Simulation summary

## pristine (10-10) face of AlN, ordered monolayer of the carboxylic acid C8H8O2 (R-COOH → RCOO* + H*, R = benzyl, H* on a surface anion), 3.24 molecules/nm², 1 per cell
BEEF-vdW on rev-vdW-DF2 geometries results
remark: not checked against measurements
reaction energy per molecule (from the uncoated surface and the gas, negative if favourable): -4.68 eV